Simulation summary

amorphous multicomponent oxide with In, Ga and Zn cations in a mole ratio of 5:1:3, O atom (bonded to 1 In, 1 Ga and 2 Zn; 3.20 Å from the defect) at an O vacancy holding two H (charge +2; as one H on metal and a hydroxyl; the missing O was bonded to 3 In and 1 Ga; nearest metals Ga at 1.8 Å, In at 2.3 Å, In at 2.3 Å, In at 2.3 Å and In at 3.5 Å) by HSE06 on r²SCAN geometries (remark: such values missed their lab check; a learned potential made the glass) => NQCC C_Q for ¹⁷O 3.27 MHz
clean tungsten (110) surface, reaction [C4H10O3P]H* + Hf(NMe2)4 → [C4H10O3P]Hf(NMe2)3* + HNMe2 (Hf(NMe2)4 = tetrakis(dimethylamido)hafnium) at a full inhibitor layer of butylphosphonic acid (bound by BuPO3H2 → PC4H10O3* + ½ H2; 5.4 per nm²), 1.48 nm² cell, gas at 10 Pa by transition-state theory on rev-vdW-DF2//r²SCAN+rVV10 (remark: not checked against measurements; from a constrained structure, not a true saddle; the final products' energy is unknown; with estimated vibrations) => log10 of the net rate per site in s⁻¹ at 150 °C, ignoring competing reactions -61.6, log10 of the net rate per site in s⁻¹ at 250 °C, ignoring competing reactions -51.2, log10 of the net rate per site in s⁻¹ at 350 °C, ignoring competing reactions -44.0
gas-phase dissociation RhCp(PMe3) → RhCp + PMe3 by PBE0-D3(BJ)//ωB97X-D3(BJ) (remark: not checked against measurements; a ground state's spin is unsure) => BDE(0 K) 2.02 eV
gas-phase reaction ZnCp2 + H2O → ZnCp(OH) + CpH by ωB97M-V//PBE0-D3(BJ) (remark: not checked against measurements; the barrier from the reactants' complex may be much higher) => enthalpy of activation, ΔH‡, at T = 298 K for a single step, with separated reactants as the zero of enthalpy 23.6 kJ/mol, one-step Gibbs free energy barrier at 298 K and 1 bar relative to the separated reactants 73 kJ/mol, one-step Gibbs free energy barrier at 500 K and 1 bar relative to the separated reactants 106 kJ/mol, one-step Gibbs free energy barrier at 700 K and 1 bar relative to the separated reactants 139 kJ/mol